Simulation summary

the aqueous cleavage of the Si-O bond of Si(C(CH3)3)(OH)2-OSiH3 (a cluster model of a low-k film or a silane's monolayer) by HF2⁻, 3 further explicit waters, etchant at 1 mol/L, associative path by B3LYP-D4/C-PCM (remark: this method missed its lab check) → Gibbs energy change at 25 °C on going from the structure at the foot of the ωB97M-V barrier to the one at its top 80.4 kJ/mol
Ge-O bond breaking by OH⁻(aq) in GeO2 modeled as a Ge(OGeH3)(OH)2-OGeH3 cluster, 3 additional explicit water molecules, 1 M etchant, associative mechanism by B3LYP-D4/C-PCM (remark: this method missed its lab check) → Gibbs energy change at 25 °C on going from the structure at the foot of the ωB97M-V barrier to the one at its top 30.2 kJ/mol
aqueous oxidation of the Si-As bond of SiF3-AsH2 (a cluster model of arsenic-doped silicon) by H2O2, stepwise oxidative pathway, 1 M etchant, 3 added explicit waters by B3LYP-D4/C-PCM (remark: this method missed its lab check) → Gibbs energy change at 25 °C on going from the structure at the foot of the ωB97M-V barrier to the one at its top 51.8 kJ/mol
the aqueous oxidation of the Ge-Si bond of GeH2(SiH3)-SiH3 (a cluster model of SiGe) by HO2⁻, 4 further explicit waters, etchant at 1 mol/L, multistep oxidation by B3LYP-D4/C-PCM (remark: this method missed its lab check; ωB97M-V's barriers for Ge and SiGe are far above those from measured etch rates) → Gibbs energy change at 25 °C on going from the structure at the foot of the ωB97M-V barrier to the one at its top 61.7 kJ/mol
aqueous-phase Si–N bond cleavage of Si(OSiH3)3–NHSiH3 (silicon oxynitride cluster) by HF2⁻ in the presence of NH4⁺, 3 more waters included explicitly, 1 mol dm⁻³ etchant with its components already associated, proceeds associatively by B3LYP-D4/C-PCM (remark: this method missed its lab check; ωB97M-V's Si-N barriers are far below those from measured etch rates) → Gibbs energy change at 25 °C on going from the structure at the foot of the ωB97M-V barrier to the one at its top 59.9 kJ/mol
the aqueous cleavage of the Si-Si bond of Si(OH)3-Si(SiH3)(GeH3)2 (a cluster model of SiGe) by HF, 3 further explicit waters, etchant at 1 mol/L, associative path by B3LYP-D4/C-PCM (remark: this method missed its lab check) → Gibbs energy change at 25 °C on going from the structure at the foot of the ωB97M-V barrier to the one at its top 76.3 kJ/mol
Nb–N bond cleavage in NbO(OH)2-NHNbO(OH)2 (a cluster model of an oxidized niobium nitride surface) by H3PO4 in aqueous solution, 3 additional explicit water molecules, 1 M etchant, pathway in which the metal first binds the incoming group by B3LYP-D4/C-PCM (remark: this method missed its lab check; the metal has fewer neighbors than in many solids, so may react far more easily than its film; the metal may hold too few waters; ωB97M-V's barriers on metals are below measured ones; forms with a further bridge, which can be much lower, were left out) → Gibbs energy change at 25 °C on going from the structure at the foot of the ωB97M-V barrier to the one at its top 41.5 kJ/mol
cleavage of the Ga–O bond by H2O2 (O–O bond retained) in water for the Ga(OH)F(H2O)-OGa(OH)2(H2O) cluster model of Ga2O3, 3 additional explicit water molecules, 1 M etchant, pathway in which the metal first binds the incoming group by B3LYP-D4/C-PCM (remark: this method missed its lab check; the metal has fewer neighbors than in many solids, so may react far more easily than its film; the metal may hold too few waters; ωB97M-V's barriers on metals are below measured ones; forms with a further bridge, which can be much lower, were left out) → Gibbs energy change at 25 °C on going from the structure at the foot of the ωB97M-V barrier to the one at its top 33.4 kJ/mol
Ge-Si bond breaking by HF2⁻(aq) in SiGe modeled as a Ge(SiH3)(OH)F-SiH3 cluster, 3 additional explicit water molecules, 1 M etchant, associative mechanism by B3LYP-D4/C-PCM (remark: this method missed its lab check; ωB97M-V's barriers for Ge and SiGe are far above those from measured etch rates) → Gibbs energy change at 25 °C on going from the structure at the foot of the ωB97M-V barrier to the one at its top 158.5 kJ/mol
the aqueous cleavage of the Si-N bond of SiH(OH)2-NHSiH3 (a cluster model of silicon nitride) by water (helped by NH3), 3 further explicit waters, etchant at 1 mol/L, associative path by B3LYP-D4/C-PCM (remark: this method missed its lab check; ωB97M-V's Si-N barriers are far below those from measured etch rates) → Gibbs energy change at 25 °C on going from the structure at the foot of the ωB97M-V barrier to the one at its top 66.3 kJ/mol
Zr–N bond cleavage in Zr(OH)3-NHZr(OH)3 (a cluster model of an oxidized zirconium nitride surface) by HCl in aqueous solution, 3 additional explicit water molecules, 1 M preassociated etchant, incoming ligand binds to the metal first by B3LYP-D4/C-PCM (remark: this method missed its lab check; the metal has fewer neighbors than in many solids, so may react far more easily than its film; the metal may hold too few waters; ωB97M-V's barriers on metals are below measured ones; forms with a further bridge, which can be much lower, were left out) → Gibbs energy change at 25 °C on going from the structure at the foot of the ωB97M-V barrier to the one at its top 45.3 kJ/mol
aqueous cleavage of the Si-N bond of Si(OSi(OH)3)(OH)2-NHSiH3 (a cluster model of nitride with silica on it) by HF with H3PO4, 3 more waters included explicitly, 1 mol dm⁻³ etchant with its components already associated, proceeds associatively by B3LYP-D4/C-PCM (remark: this method missed its lab check; ωB97M-V's Si-N barriers are far below those from measured etch rates) → Gibbs energy change at 25 °C on going from the structure at the foot of the ωB97M-V barrier to the one at its top 16.1 kJ/mol
Si-Si bond of SiH2-Si on an edge of an H-terminated ten-atom silicon cluster (a (100) surface model), oxidized by H2O2 in the presence of HF in water, one-step oxidation mechanism, with 3 additional explicit waters, etchant as a preformed complex at 1 M by B3LYP-D4/C-PCM (remark: this method missed its lab check) → Gibbs energy change at 25 °C on going from the structure at the foot of the ωB97M-V barrier to the one at its top 125.1 kJ/mol
the aqueous oxidation of the Si-Si bond of SiH-Si at a corner of a ten-atom cage cut from silicon and capped with H, as on a (111) face (a cluster model of silicon) by ClO⁻, 3 further explicit waters, etchant at 1 mol/L, multistep oxidation by B3LYP-D4/C-PCM (remark: this method missed its lab check; only the oxidant's O transfer was searched, and its Cl transfer may be much faster) → Gibbs energy change at 25 °C on going from the structure at the foot of the ωB97M-V barrier to the one at its top 58.4 kJ/mol
Ge–H bond of GeH2(SiH3)–H, a SiGe cluster model, cleaved by OH⁻ with N(CH3)4⁺ in water, microsolvated by 3 additional H2O, c(preassociated etchant) = 1 mol/L, direct path without an adduct by B3LYP-D4/C-PCM (remark: this method missed its lab check; rough, as its top isn't a saddle; ωB97M-V's barriers for Ge and SiGe are far above those from measured etch rates) → Gibbs energy change at 25 °C on going from the structure at the foot of the ωB97M-V barrier to the one at its top 137.1 kJ/mol
the aqueous cleavage of the Si-N bond of Si(OH)3-NHSi(NH2)3 (a cluster model of silicon nitride) by HF, 3 further explicit waters, etchant at 1 mol/L, associative path by B3LYP-D4/C-PCM (remark: this method missed its lab check; ωB97M-V's Si-N barriers are far below those from measured etch rates) → Gibbs energy change at 25 °C on going from the structure at the foot of the ωB97M-V barrier to the one at its top 63.5 kJ/mol
Si-Si bond of SiH2-Si on an edge of an H-terminated ten-atom silicon cluster (a (100) surface model), oxidized by H2O2 in the presence of NH3 in water, +3 explicit H2O, [preassociated etchant] = 1 M, stepwise oxidation by B3LYP-D4/C-PCM (remark: this method missed its lab check) → Gibbs energy change at 25 °C on going from the structure at the foot of the ωB97M-V barrier to the one at its top 87.6 kJ/mol
oxidative attack of H2O2 on the Ga–P bond of the Ga(OH)2(H2O)–PH2 cluster model of GaP in water, 1 further explicit water, etchant at 1 mol/L, multistep oxidation by B3LYP-D4/C-PCM (remark: this method missed its lab check; B3LYP-D4 and ωB97M-V disagree, so the saddle may be misplaced; the metal has fewer neighbors than in many solids, so may react far more easily than its film; the metal may hold too few waters; ωB97M-V's barriers on metals are below measured ones) → Gibbs energy change at 25 °C on going from the structure at the foot of the ωB97M-V barrier to the one at its top 66.5 kJ/mol